Simulation summary

| Formula | Space group | Case | Functional | Remark | ²⁵Mg Fermi contact term a_iso [MHz] | ²⁵Mg axial hyperfine parameter b (A∥ = a + 2b) [MHz] |
|---|---|---|---|---|---|---|
| MgO | Fm-3m | pair made of Mg-site Na and Mg-site Na, charge 0, spin 1, about D2h symmetry, nucleus: Mg with 6 O at 2.07 to 2.19 Å, 2.19 Å from the atom with the most spin, mean of 4 alike | PBEsol on HSE06 geometries | HSE06, which gave the structure, may spread the hole too far; not a gapped ground state in this method; the isotropic part lacks core polarization | 1.02 | -0.07 |